Calculated properties

Crystal	Space group	Method	Remark	Elastic Debye temperature [K]
Cd<sub>2</sub>SrWO<sub>6</sub> (cadmium strontium tungsten oxide)	C2/m	HSE06	-	314.5
Mg<sub>2</sub>HgZn<sub>5</sub>S<sub>8</sub> (magnesium mercury zinc sulfide)	P3m1	PBEsol	-	297.6
Au<sub>2</sub>S<sub>3</sub>Si	Cc	PBEsol	-	167.4
GeSSe	I212121	PBEsol	-	199.2
AsGa<sub>3</sub>In<sub>2</sub>P<sub>4</sub>	R3m	PBEsol	-	342.2
Au<sub>2</sub>BaSe<sub>2</sub>SnTe<sub>2</sub>	C2	PBEsol	doubtful: it relaxed to a cell whose proportions differ from the given one's by over 8%	127.7
GaSc<sub>4</sub>InN<sub>6</sub> (gallium scandium indium nitride)	P3m1	PBEsol	-	721.5
In-Y-Ag compound InY<sub>2</sub>Ag	P4/mmm	HSE06	-	259.0